r2SCAN+rVV10 with HSE06 band edges run on B3 AlSb(110) on chalcopyrite AgAlTe2(110), lattice match 3 (remark: this method missed its lab check) finished: valence offset (film less substrate) = 0.50 eV, conduction offset (film less substrate) = 0.09 eV
r2SCAN with HSE06 band edges run on film of Gd on O-terminated diamond(111) (remark: this method failed its lab check; 4f levels left out) finished: electron barrier = 4.29 eV, hole barrier = 1.01 eV
r2SCAN+rVV10 run on I-42m Cu2CdGeSe4(103) on I41/amd HfSiO4(101) finished: work of separation = 1.11 J/m², shortest distance across = 2.00 Å, interface dipole = 1.10 eV
r2SCAN+rVV10 with HSE06 band edges run on Ni(001) on top of WO3(001) finished: electron barrier = 0.25 eV
r2SCAN with HSE06 band edges run on crystalline Cu3W gate electrode on a-ZrO2, with 7 interfacial O atoms per nm² (remark: a learned potential made the glass; doubtful) finished: hole barrier = 3.259 eV
r2SCAN+rVV10 run on monoclinic MgV2O6(001)/trigonal SiO2(01-11) stack finished: shortest distance across = 1.63 Å
r2SCAN+rVV10 run on monoclinic LuNbO4(010)/scheelite-type CaWO4(112) stack finished: work of separation = 0.96 J/m², shortest distance across = 2.29 Å, interface dipole = 0.07 eV
a dielectric-dependent hybrid + spin-orbit coupling run on interface of Ba0.5Sr0.5TiO3 with BiAl0.75Y0.25O3, (001) orientation, at the in-plane lattice constant of KTaO3 (remark: this method failed a lab check: barrier for electrons) finished: electron barrier from the first layer into the second = 0.640 eV